At the r2SCAN level, NaGa(SeO3)2 [Pnma] shows a field gradient Vzz (Na) of 0.31 ×10²¹ V/m², a field gradient's asymmetry (Na) of 0.71, a quadrupole coupling size (Na) of 0.768 MHz, a highest NQR line (Na) of 0.415 MHz, a field gradient Vzz (Ga) of -2.59 ×10²¹ V/m² and a field gradient's asymmetry (Ga) of 0.02.

At the r2SCAN level, Ba2AgGe2Si [Fmmm, #69] shows a field gradient Vzz (Si) of 2.02 ×10²¹ V/m² and a field gradient's asymmetry (Si) of 0.42.

At the r2SCAN level, La5Rh3Al2 [I213, #199] shows a field gradient Vzz (Rh) of 16.9 ×10²¹ V/m², a field gradient's asymmetry (Rh) of 0.75, a field gradient Vzz (Al) of 1.74 ×10²¹ V/m², a field gradient's asymmetry (Al) of 0.00, a quadrupole coupling size (Al) of 6.18 MHz and a highest NQR line (Al) of 1.86 MHz.

At the r2SCAN level, SrMg2Ir2 [I4/mmm, #139] shows a field gradient Vzz (Sr) of 3.88 ×10²¹ V/m², a field gradient's asymmetry (Sr) of 0.00, a quadrupole coupling size (Sr) of 28.6 MHz, a highest NQR line (Sr) of 4.77 MHz, a field gradient Vzz (Mg) of 0.75 ×10²¹ V/m² and a field gradient's asymmetry (Mg) of 0.00.

According to r2SCAN, Zr4Mo2Ga3C3 [C2/c, #15] has a field gradient Vzz (Mo) of -0.95 ×10²¹ V/m², a field gradient's asymmetry (Mo) of 0.95, a quadrupole coupling size (Mo) of 0.507 MHz and a highest NQR line (Mo) of 0.135 MHz.

At the r2SCAN level, K2AgAl3F12 [R-3m] shows a field gradient Vzz (K) of -0.99 ×10²¹ V/m², a field gradient's asymmetry (K) of 0.00, a quadrupole coupling size (K) of 1.44 MHz, a highest NQR line (K) of 0.720 MHz, a field gradient Vzz (Ag) of 6.23 ×10²¹ V/m² and a field gradient's asymmetry (Ag) of 0.00.

At the r2SCAN level, Zr3Pt2AuAl3 [P-62m] shows a field gradient Vzz (Zr) of 9.18 ×10²¹ V/m², a field gradient's asymmetry (Zr) of 0.75, a quadrupole coupling size (Zr) of 39.1 MHz, a highest NQR line (Zr) of 10.8 MHz, a field gradient Vzz (Al) of -1.08 ×10²¹ V/m² and a field gradient's asymmetry (Al) of 0.31.

At the r²SCAN+rVV10 level, Ca3Y3MgTe8 [R-3m, #166] shows a field gradient Vzz (Mg) of -0.09 ×10²¹ V/m², a field gradient's asymmetry (Mg) of 0.00, a quadrupole coupling size (Mg) of 0.422 MHz and a highest NQR line (Mg) of 0.127 MHz.

At the r2SCAN level, CaRh2TeO6 [R3, #146] shows a field gradient Vzz (Ca) of 2.34 ×10²¹ V/m², a field gradient's asymmetry (Ca) of 0.00, a quadrupole coupling size (Ca) of 2.31 MHz, a highest NQR line (Ca) of 0.495 MHz, a field gradient Vzz (Te) of -25.4 ×10²¹ V/m² and a field gradient's asymmetry (Te) of 0.00.

According to r2SCAN, AcSc(PO4)2 [P-3m1] has a field gradient Vzz (Sc) of -2.67 ×10²¹ V/m², a field gradient's asymmetry (Sc) of 0.00, a quadrupole coupling size (Sc) of 14.2 MHz, a highest NQR line (Sc) of 3.05 MHz, a field gradient Vzz (Ac) of -37.2 ×10²¹ V/m² and a field gradient's asymmetry (Ac) of 0.00.

At the r2SCAN level, Sc3Au4Zn2 [C2/m] shows a field gradient Vzz (Zn) of -2.28 ×10²¹ V/m², a field gradient's asymmetry (Zn) of 0.60, a quadrupole coupling size (Zn) of 6.71 MHz and a highest NQR line (Zn) of 1.90 MHz.

According to r2SCAN, Ba2InF8 [C2/m, #12] has a field gradient Vzz (Ba) of 12.1 ×10²¹ V/m², a field gradient's asymmetry (Ba) of 0.80, a quadrupole coupling size (Ba) of 69.2 MHz, a highest NQR line (Ba) of 38.1 MHz, a field gradient Vzz (In) of 24.6 ×10²¹ V/m² and a field gradient's asymmetry (In) of 0.22.